- Pd₃Hg (#139): r2SCAN nearest neighbours (Pd–Hg) 2.83 Å, nearest neighbours (Pd–Pd) 2.83 Å